Simulation summary

crystal	functional	remark	activation energy for migration of the S–vacancy pair on Rh sites along [310] [eV]	activation energy for migration of the S–vacancy pair on Rh sites along [-130] [eV]	sulfur interstitial or interstitialcy migration barrier in the [310] direction [eV]	sulfur interstitial or interstitialcy migration barrier in the [-130] direction [eV]
S diffusion along the Σ5 (001) twist GB in fcc Rh	r2SCAN	this method missed its lab check	0.91	0.95	0.97	0.96